DFT results

formula & space group & case & method & remark & result \\
\hline
Ir & Fm-3m & substitutional chromium dopant (CrIr) & PBEsol + defect scattering theory & spin-orbit coupling would change it; it's magnetic in only some functionals & Δρ0/c in the dilute limit 1.26 μΩ cm per at.% \\
Ag & Fm-3m & substitutional iridium dopant (IrAg) & RPBE + defect scattering theory & spin-orbit coupling would change it & Δρ0/c in the dilute limit 4.20 μΩ cm per at.% \\
Al3Sc & Pm-3m & Si on Al's site & RPBE + defect scattering theory & not checked against measurements & Δρ0/c in the dilute limit 1.64 μΩ cm per at.% \\
Al3Ti & I4/mmm & silicon on the aluminum site (SiAl), Al sublattice 4d, Strukturbericht D0_22 & LAK + defect scattering theory & not checked against measurements & average residual resistivity per at.% over crystal directions, dilute limit 1.31 μΩ cm per at.% \\
Ru2Al3 & I4/mmm & chlorine interstitial (Cl_i) & PBEsol + defect scattering theory & not checked against measurements & average residual resistivity per at.% over crystal directions, dilute limit 56.0 μΩ cm per at.% \\
CaSi & Cmcm & carbon interstitial (C_i) & r2SCAN + defect scattering theory & not checked against measurements & average residual resistivity per at.% over crystal directions, dilute limit 59.3 μΩ cm per at.%; dρ_0,a/dc (c → 0) 48.8 μΩ cm per at.%; b-axis residual resistivity per atomic percent in the dilute limit 95.5 μΩ cm per at.%; specific residual resistivity along the c axis (dilute limit) 33.7 μΩ cm per at.% \\
Al2La & Fd-3m & oxygen interstitial (O_i) & r2SCAN + defect scattering theory & not checked against measurements & Δρ0/c in the dilute limit 23.9 μΩ cm per at.% \\
Al2Ca & Fd-3m & aluminum on the calcium site (AlCa) & PBEsol + defect scattering theory & not checked against measurements & Δρ0/c in the dilute limit 6.06 μΩ cm per at.% \\